crystal & space group & case & method & remark & result \\
\hline
BiO3Ti & Pm-3m, no. 221 & - & PBEsol+DMFT & - & largest long-lived d-shell local moment in the paramagnetic state 0.043 μ_B; max. d-shell μ_inst 1.095 μ_B; quasiparticle mass renormalization 1.014 \\
Ni4Rh3 & C2/m, no. 12 & - & PBEsol+DMFT & - & largest long-lived d-shell local moment in the paramagnetic state 0.239 μ_B; max. d-shell μ_inst 1.272 μ_B; quasiparticle mass renormalization 1.623 \\
Cu6LuS8 & Fm-3m, no. 225 & - & PBEsol+DMFT & - & largest long-lived d-shell local moment in the paramagnetic state 0.013 μ_B; max. d-shell μ_inst 0.380 μ_B; quasiparticle mass renormalization 1.003 \\
Ba2IrNbO6 & Fm-3m, no. 225 & - & PBEsol+DMFT & - & largest long-lived d-shell local moment in the paramagnetic state 0.000 μ_B; max. d-shell μ_inst 1.407 μ_B \\
RhPdO2 & R-3m & -2.4% uniaxial strain along [0001] & PBEsol+DMFT & - & largest long-lived d-shell local moment in the paramagnetic state 0.081 μ_B; max. d-shell μ_inst 1.037 μ_B; quasiparticle mass renormalization 1.261 \\
BaHfO6V2 & P4/mmm, no. 123 & - & PBEsol+DMFT & - & largest long-lived d-shell local moment in the paramagnetic state 1.866 μ_B; max. d-shell μ_inst 2.129 μ_B \\
Hf2NbSe2Te4 & P3m1, no. 156 & - & PBEsol+DMFT & - & largest long-lived d-shell local moment in the paramagnetic state 0.273 μ_B; max. d-shell μ_inst 1.787 μ_B; quasiparticle mass renormalization 1.130 \\
Fe4Ni3Pt2 & Imm2, no. 44 & - & PBEsol+DMFT & - & largest long-lived d-shell local moment in the paramagnetic state 2.336 μ_B; max. d-shell μ_inst 2.652 μ_B \\
CoMn4Ni3 & Fmm2, no. 42 & - & PBEsol+DMFT & - & largest long-lived d-shell local moment in the paramagnetic state 1.853 μ_B; max. d-shell μ_inst 2.672 μ_B; quasiparticle mass renormalization 3.017 \\
layered perovskite MoO4Sr2 & - & +1% axial strain in the [001] direction & PBEsol+DMFT & - & largest long-lived d-shell local moment in the paramagnetic state 0.798 μ_B; max. d-shell μ_inst 1.832 μ_B; quasiparticle mass renormalization 1.940 \\
Ga5PtRu4 & P4/mmm, no. 123 & - & PBEsol+DMFT & - & largest long-lived d-shell local moment in the paramagnetic state 0.164 μ_B; max. d-shell μ_inst 1.456 μ_B; quasiparticle mass renormalization 1.190 \\
Au5Fe3 & P2/m, no. 10 & - & PBEsol+DMFT & not the ground state & largest long-lived d-shell local moment in the paramagnetic state 2.761 μ_B; max. d-shell μ_inst 2.860 μ_B \\
Ni6PdPt & Cm, no. 8 & - & PBEsol+DMFT & - & largest long-lived d-shell local moment in the paramagnetic state 0.402 μ_B; max. d-shell μ_inst 1.052 μ_B; quasiparticle mass renormalization 2.217 \\
L10 FePt & P4/mmm, no. 123 & - & PBEsol+DMFT & - & largest long-lived d-shell local moment in the paramagnetic state 2.542 μ_B; max. d-shell μ_inst 2.789 μ_B \\
B4Mn & Immm, no. 71 & under biaxial strain of +2.4% in the (100) plane & PBEsol+DMFT & - & largest long-lived d-shell local moment in the paramagnetic state 0.436 μ_B; max. d-shell μ_inst 1.812 μ_B; quasiparticle mass renormalization 1.831 \\
MnFe2Si3 & Cmmm & on the lattice of MnFe2Ge3 & PBEsol+DMFT & - & largest long-lived d-shell local moment in the paramagnetic state 2.259 μ_B; max. d-shell μ_inst 2.755 μ_B \\
PtRu7 & P4/mmm, no. 123 & - & PBEsol+DMFT & - & largest long-lived d-shell local moment in the paramagnetic state 0.154 μ_B; max. d-shell μ_inst 1.594 μ_B; quasiparticle mass renormalization 1.211 \\
CaNiO2 & P4/mmm, no. 123 & under an applied pressure of 4 GPa & PBEsol+DMFT & - & largest long-lived d-shell local moment in the paramagnetic state 1.642 μ_B; max. d-shell μ_inst 1.764 μ_B \\
BRh3Sc & Pm-3m, no. 221 & - & PBEsol+DMFT & - & largest long-lived d-shell local moment in the paramagnetic state 0.108 μ_B; max. d-shell μ_inst 1.218 μ_B; quasiparticle mass renormalization 1.186 \\
VInF3 & Pm-3m & - & PBEsol+DMFT & - & largest long-lived d-shell local moment in the paramagnetic state 2.950 μ_B; max. d-shell μ_inst 2.990 μ_B \\
FeSe4W & P2/c, no. 13 & - & PBEsol+DMFT & - & largest long-lived d-shell local moment in the paramagnetic state 0.363 μ_B; max. d-shell μ_inst 1.679 μ_B; quasiparticle mass renormalization 1.258 \\
Sc6CoSe2 & P-62m & - & PBEsol+DMFT & - & largest long-lived d-shell local moment in the paramagnetic state 0.168 μ_B; max. d-shell μ_inst 1.436 μ_B; quasiparticle mass renormalization 1.048 \\
BaLaMnO6Ru & I-4, no. 82 & - & PBEsol+DMFT & - & largest long-lived d-shell local moment in the paramagnetic state 3.868 μ_B; max. d-shell μ_inst 3.966 μ_B \\
C11b NbSi2 & I4/mmm & +6.75% shear strain between [100] and [001] & PBEsol+DMFT & - & largest long-lived d-shell local moment in the paramagnetic state 0.056 μ_B; max. d-shell μ_inst 1.720 μ_B; quasiparticle mass renormalization 1.067 \\